1. Li2IrCu (Pmmm): r2SCAN meta-GGA volume 13 Å3/atom
2. MgHgPO4 (C2/c): r2SCAN+rVV10 volume 13 Å3/atom
3. NaGe2Si4 (Cmcm): r2SCAN+rVV10 volume 20 Å3/atom
4. Na2PdSn3 (P4/mmm): r2SCAN+rVV10 volume 23 Å3/atom
5. Hg2SnBr6 (C2/m): r2SCAN+rVV10 volume 32 Å3/atom
6. KIn2C4 (P6/mmm): r2SCAN+rVV10 volume 20 Å3/atom
7. RbKNa2Te4 (P-6m2): r2SCAN meta-GGA volume 40 Å3/atom
8. Li8ZrO6 (R-3): r2SCAN meta-GGA volume 9 Å3/atom